PET-OMat-S (machine-learned potential) gives ZrGe (zirconium monogermanide) [Fm-3m, #225] a formation energy of -0.8 eV/atom. LDA gives Ga4PAs2Sb [Pmm2] a formation energy of -0.3 eV/atom. PBE+D3(BJ) gives a 2D sheet of ordered W0.5Mo0.5Se2 [Pmmn, #59] (1L nanosheet) a formation energy of -0.5 eV/atom. PBEsol gives double perovskite LiBa2ReO6 a formation energy of -2.4 eV/atom. r2SCAN gives LiLu2Pt [Fm-3m, #225] a formation energy of -0.8 eV/atom. LDA gives TiNbCN [P-6m2, #187] (remark: doubtful: it includes the strain energy of another functional's geometry) a formation energy of -1.2 eV/atom. PBEsol predicts that Pb2Si4C5Ge [Cm, #8] (remark: doubtful: a reported test of magnetic order or of stability may not show what is said of it) has a formation energy of 0.5 eV/atom. PBE gives ordered Ga0.25Al0.75P0.25Sb0.75 [Amm2, #38] a formation energy of -0.2 eV/atom. PET-OMat-S (machine-learned potential) gives ScTaB2 [Pmn21, #31] a formation energy of -0.6 eV/atom. PBEsol predicts that Cs3Mg3Br7Cl2 [C2/m, #12] has a formation energy of -1.8 eV/atom. LDA predicts that Mg3Cu3Ag2 [C222, #21] has a formation energy of -0.1 eV/atom. PBEsol gives orthorhombic tridymite (silica) [C2221, #20] a formation energy of -2.8 eV/atom. As measured, SiO2 (phase not stated) has a formation enthalpy of -217.7 kcal/mol (298 K, crystalline).